First-principles data

ωB97M-V//ωB97X-D3(BJ) gives the gas-phase dissociation Ta(NtBu)F⁺ → Ta(NtBu)⁺ + F (remark: not checked against measurements; a ground state's spin is unsure; spin-contaminated) an E_diss at 0 K of 5.84 eV.
r²SCAN+rVV10 gives the band of the scissor of SiH2 bonded to Cl and Ge (one mode per cell) at the reacting site before the step SiH2Cl* → SiH* + HCl(g) (at two bonded surface atoms (Ge-SiH2Cl and Ge-H)) on H/Si(110) (H-capped everywhere but the reacting site) (1.3 nm² supercell) (remark: not checked against measurements; this method's intensities are noisy on Si and Ge, and weak ones by twofold or more) an infrared intensity per cell for polarization perpendicular to the surface of 5.2 km/mol.